Calculated properties

cesium dicyanamide (CsC₂N₃) (P6₃/m); r2SCAN meta-GGA; crystallographic density D_x 2.43 g/cm^3; cohesive energy per atom 5.28 eV atom⁻¹
Mg₁₅MnSi₈O₃₂ (R3̄m); r2SCAN0; crystallographic density D_x 3.70 g/cm^3; ΔE vs. competing phases 58 meV atom⁻¹